Calculated properties

With hybrid DFT (HSE06), we obtain for Ir12PtNi [P-1] an average DOS within approximately ±0.4 eV of the Fermi level of 0.741 states/eV per atom. Calculations on Nb3GaC2 [P63/mmc] with r²SCAN+rVV10 yield an average DOS within approximately ±0.4 eV of the Fermi level of 0.291 states/eV per atom.